Compound & Symmetry & Theory & Remark & Hf$_{4}$Ni$_{7}$Ge$_{6}$–Zr$_{4}$Ni$_{7}$Ge$_{6}$ mixing energy (Im-3m endmembers as reference) [meV/atom] \\
\hline
Hf3ZrNi7Ge6 & R-3m & PBEsol & doubtful: it includes the strain energy of another functional's geometry & -0.812 \\
HfZr$_{3}$Ni$_{7}$Ge$_{6}$ & R-3m & PBEsol & doubtful: it includes the strain energy of another functional's geometry & -0.708 \\